Simulation summary

compound; method; remark; energy of mixing from Ni and Co in the Fm-3m structure [meV/atom]
L10 CoNi; MS0; doubtful: it includes the strain energy of another functional's geometry; 18.97